Computed values

methylated amorphous SiO2 (a model of SiOCH), with 2.8 Si-CH3 and 1.4 OH per nm², carrying the product of O-H* + CoCp2 → O-Co(C5H5)* + CpH, reaction Co(C5H5)* + H2 → CoH(C5H5)* + H* (with that H on an atom that held the fragment), simulation cell cross-section 1.45 nm²; optB88-vdW//r2SCAN+rVV10 (remark: not checked against measurements; one patch of a glass that a learned potential made; the precursor's own reaction is doubtful; the slab may have a lower form); ΔE_rxn (separated reactants → adsorbed products, surface annealed): -0.03 eV
bare TiN(100), Mo(CO)6 adsorbed on a full inhibitor layer of butylphosphonic acid (bound by BuPO3H2 → PC4H10O3* + ½ H2; 5.6 per nm²), less one molecule per cell,, 1.78 nm² cell, gas at 10 Pa; transition-state theory on optB88-vdW//r2SCAN+rVV10 (remark: not checked against measurements; its electronic state is in doubt; with estimated vibrations); log10 of the equilibrium fractional coverage by the intact molecule at 250 °C, ignoring reactions: -6.3
bare W(110), (cyclopentadienyl)tris(dimethylamido)zirconium adsorbed on a full inhibitor layer of aniline (bound by aniline → C6H6N* + ½ H2; 2.7 per nm²), 1.48 nm² cell; r2SCAN+rVV10 (remark: not checked against measurements); molecular adsorption energy (negative if bound): -1.03 eV
(-111) facet of monoclinic HfO2 bearing 2.3 terminal and 2.3 bridging hydroxyl (OH) groups per square nanometer, reaction C3H9OSi* + H* → C3H10OSi at a full inhibitor layer of (dimethylamino)trimethylsilane (bound by SiMe3(NMe2) + H* → SiC3H9* + C2H7N; 3.1 per nm²), simulation cell cross-section 1.31 nm²; transition-state theory on r2SCAN+rVV10 (remark: this method missed its lab check on layers' densities and losses); Arrhenius activation energy for desorption of the gaseous product at 250 °C: 1.19 eV; log10 of the product desorption prefactor in s⁻¹ (250 °C): 18.3; lg(k_des/s⁻¹) for gaseous product desorption, T = 250 °C: 6.8
bare Ru(0001) surface, reaction C4H7O2* + H2 → nPrCOOH + H* at a full inhibitor layer of butanoic acid (bound by nPrCOOH → C4H7O2* + ½ H2; 6.3 per nm²), 1.57 nm² periodic slab, gas held at 10 Pa; transition-state theory on r2SCAN+rVV10 (remark: this method missed its lab check on layers' densities and losses); lg(k_des/s⁻¹) for gaseous product desorption, T = 250 °C: 6.6; log10 of the reactive sticking coefficient at 250 °C: -12.1
bare Cu(111) surface, reaction Hf(OiPr)4 → C12H27HfO4* + H* (by C-H scission; Hf(OiPr)4 = tetraisopropoxohafnium) at a full inhibitor layer of butanethiol (bound by BuSH → C4H9S* + ½ H2; 6.1 per nm²), 1.48 nm² periodic slab, gas held at 10 Pa; transition-state theory on optB88-vdW//r2SCAN+rVV10 (remark: not checked against measurements; a surface atom is drawn up, over an unknown barrier; from a constrained structure, not a true saddle; the final products' energy is unknown; with estimated vibrations); log10 of the net turnover frequency in s⁻¹ at 150 °C, neglecting competing reactions: -31.1; log10 of the net turnover frequency in s⁻¹ at 250 °C, neglecting competing reactions: -25.9; log10 of the net turnover frequency in s⁻¹ at 350 °C, neglecting competing reactions: -22.3